Calculated properties

SrCu3Ru4O12 [Im-3] (double counting: fixed, kelvin: 600) was studied in r2SCAN+DMFT at 600 K with a fixed double counting, where its magnetic-ion contribution to the states at the poorer edge of the DMFT gap (0 if there is no gap or a wide band sets it) equals 0.00 %.
KNb3O8 [Pmmn, no. 59] was studied in DFT-HSE06, where its net spin moment equals 0.00 μB per atom.
MgHgZn2S4 [I-42m, no. 121] (temperature: 300) was studied in DFT-HSE06, where its lattice thermal conductivity along the c axis at 300 K (BTE, HSE06) equals 4.37 W/m·K.
chalcopyrite CdSiAs2 [I-42d] was studied in ensemble Monte Carlo (on r2SCAN's valleys corrected by HSE06), where its drop in electron drift velocity from its peak to its value at twice the peak field equals 17 %, its electron v_d,max equals 1.44 10⁷ cm/s, its field required for 90% of maximum electron velocity equals 4.1 kV/cm, its Monte Carlo electron mobility along the field equals 4000 cm² V⁻¹ s⁻¹, its average electron energy at 100 kV/cm equals 0.534 eV and its mean electron velocity over the first 50 nm of travel (E = 100 kV/cm) equals 3.82 10⁷ cm/s.
Within DD-r2SCANH with spin-orbit coupling, Mg2HgCdS4 [I-42m, no. 121] is found to have a DD-r2SCANH minimum direct gap minus fundamental gap of 0.00 eV.
Within a photodiode's simulation (drift-diffusion, with HSE06's gap and AMSET on r2SCAN's bands), hexagonal YGaO3 [P6_3cm, no. 185] is found to have a photodiode 3 dB bandwidth of 8.44 GHz, an efficiency-bandwidth product of 8.44 GHz, a saturation photocurrent density of 686.0 A/cm² and a quantum efficiency under 193 nm illumination of 100 %.
K2PtAs2 [Cmcm, no. 63] (element: Pt) was studied in r2SCAN, harmonic, where its one-dimensional root-mean-square displacement of platinum at 298 K from r2SCAN equals 0.156 Å.
Th2N2S [P-3m1, no. 164] was studied in r2SCANh, where its high-frequency relative permittivity equals 6.71, its lowest optical phonon frequency at Γ equals 100 cm-1 and its highest zone-centre vibrational frequency including the LO shift equals 621 cm-1.